Simulation summary

When the initial uptake of MoCl5 after the inhibitor tris(dimethylamino)(methyl)silane (100 Pa; a layer with a one-molecule gap in each cell wherever it stays) on pristine W(110) compared with an amorphous Si3N4 surface carrying 4.3 NH2 and 4.3 NH groups per nm² (at 10 Pa precursor) is calculated with transition-state theory on optB88-vdW//r2SCAN+rVV10 (no better than guessing on published processes) (remark: r2SCAN+rVV10 missed its lab check on sticking probabilities; first steps on ideal surfaces, not a film's selectivity; one patch of a glass that a learned potential made; the slab has a lower form; this approach missed its lab check on selectivity; uptake on Si3N4 may be too high; uptake on W(110) may be too high), the log10 of the uptake selectivity for W(110) over Si3N4 (ratio of rates) at 250 °C is 0.0, the log10 of the uptake selectivity for W(110) over Si3N4 (ratio of rates) at 400 °C is 0.0 and the log10 of the uptake selectivity for W(110) over Si3N4 (ratio of rates) at 550 °C is 0.4.